DFT results

| Formula | Case | Functional | Remark | Mo 3d5/2 BE shift from Mo bonded to 6 C in gaseous hexacarbonylmolybdenum [eV] | Initial-state part of the Mo 3d5/2 shift (relative to Mo bonded to 6 C in gaseous hexacarbonylmolybdenum) [eV] | Final-state (screening) part of the Mo 3d5/2 shift (relative to Mo bonded to 6 C in gaseous hexacarbonylmolybdenum) [eV] |
|---|---|---|---|---|---|---|
| amorphous HfO2 with a surface fluorine density of 6.7 nm⁻² | Mo atom (bonded to 6 C) of intact adsorbed Mo(CO)6, adsorption density 0.84 nm⁻² | r2SCAN ΔSCF on r2SCAN+rVV10 geometries | not checked against measurements; one small patch, and a learned potential made the glass; the surface is metastable, as it has a lower form; less sure for a transition metal in a compound | -0.05 | 0.78 | -0.83 |